DFT results

substitutional Ge on Al sites at the (101)[010] symmetric tilt grain boundary of θ-phase CuAl₂, replacing the most tightly squeezed aluminum atom, one solute atom for every 0.92 nm² / r²SCAN (remark: not checked against measurements; a lower structure of the clean boundary exists) / bulk-to-segregation-site energy difference for the solute, substitutional in bulk CuAl₂ as reference (negative = exothermic segregation) 0.09 eV